DFT results

* Ba<sub>5</sub>Sb<sub>3</sub>O (I4/mcm): r2SCAN+rVV10 electron effective mass m* 1.80 m_0
* Pd-Ag-Au compound PdAg<sub>6</sub>Au<sub>5</sub> (Immm): DFT (r2SCAN) principal EFG component V<sub>zz</sub> at the Pd site 2.10 ×10²¹ V/m², EFG asymmetry parameter η at the Pd site 0.02, absolute value of eQV_zz/h at the palladium nucleus 33.4 MHz, maximum palladium nuclear quadrupole resonance (NQR) frequency 10.0 MHz